Calculated properties

## Co in Fm-3m, step running along the [010] direction on the (100) facet, non-reconstructed (401) vicinal slab, 1 ML step height, 6.9 Å terrace width
LDA on rescaled PBEsol geometries results
remark: the same calculation in r2SCAN+rVV10 missed its lab check
E_step per period along the step: 423 meV
E_step per unit length: 123.5 meV/Å

## Pt(CH3)2F4 + Al(CH3)3 → Pt(CH3)3F3 + Al(CH3)2F (gas-phase ligand exchange)
CCSD(T)//ωB97X-D3(BJ) results
remark: not checked against measurements; a species has a lower, rearranged form
H(products) − H(reactants) at 298 K: -239.9 kJ/mol

## hydroxylated (111) surface of bixbyite-type In2O3 with a bridging OH coverage of 3.4 nm⁻², F atom (in C5HF6O2; bonded to C; one of 6 alike) of reacted hexafluoroacetylacetone (enol) (split into C5HF6O2 (on In) and H (on O)), coverage = 0.56/nm2
PBEsol ΔSCF on r²SCAN+rVV10 geometries results
remark: its lab check passed, but had no case like this; other products may be lower
F 1s binding energy (referenced to the vacuum level of the adsorbate-free surface, calibrated to one measured line): 692.44 eV

## bare ruthenium (0001) substrate, band of the symmetric Ru-C stretch of CH2 bonded to C and three Ru (mixed with the skeletal bend at Ru bonded to C and 9 Ru; one mode per cell) at the reacting site before the step ZnEt* → Zn* + Et* (earlier: ZnEt2 dissociates at its bond to Et), computational cell 1.0 nm² in area
rev-vdW-DF2 results
remark: not checked against measurements
integrated IR absorption intensity per cell, polarised along the surface normal: 0.1 km/mol

## SiCl3I* on Si-terminated Mo5Si3(110)
rev-vdW-DF2 results
shortest adsorbate-to-substrate I–Mo bond distance: 2.83 Å
longest intra-adsorbate Cl-Si bond length: 2.05 Å
Si-I bond length of the adsorbed species: 2.62 Å

## amorphous phase of Hf2Si2O5N2, one N2 molecule, at the top of the barrier in one periodic cell's bottleneck, closest contact 2.11 Å between N of the gas and Hf of the glass, opening centred 1.81 Å from the nearest atom of the undisturbed structure
r²SCAN+rVV10 results
remark: a learned potential made the glass; bonds of the glass change; for the intact gas, which may also react with the glass
harmonic vibrational frequency of the guest's highest mode with the glass atoms frozen: 2400 cm-1
harmonic wavenumber ν̃ of the 2nd highest guest mode in a rigid glass matrix: 540 cm-1
harmonic wavenumber ν̃ of the 3rd highest guest mode in a rigid glass matrix: 360 cm-1
4th highest harmonic frequency from the guest-only partial Hessian: 330 cm-1
5th highest harmonic frequency from the guest-only partial Hessian: 250 cm-1

## diffusion of the pair of substitutional S and a vacancy on Co sites along the Σ11 (113)[1-10] symmetric tilt grain boundary in fluorite CoSi2
r²SCAN results
remark: not checked against measurements; a path might leave an antisite behind; not relaxed in its magnetic state; a lower path may exist
energy barrier to migration along [33-2]: 4.70 eV
migration barrier along the easiest direction, referenced to bulk: 1.88 eV
migration barrier in the easiest direction minus the bulk's, plus the segregation energy: -0.65 eV

## tungsten selenide WSe2 in P6_3/mmc, 2H, uniaxial tensile stress along [10-10]
HSE06 on r²SCAN+rVV10 geometries results
remark: the same calculation in r2SCAN+rVV10 missed its lab check
intrinsic tensile strength (estimate at the r2SCAN+rVV10 peak-stress strain): 24.5 GPa